DFT results

Formula & Symmetry & Method & Remark & Piezoelectric coefficient e15 [C/m²] & Piezoelectric coefficient e22 [C/m²] & Piezoelectric coefficient e31 [C/m²] & Piezoelectric coefficient e33 [C/m²] \\
\hline
ZnO & R3m & r2SCAN & signs depend on the cell's orientation & -0.50 & -0.36 & -0.57 & 1.12 \\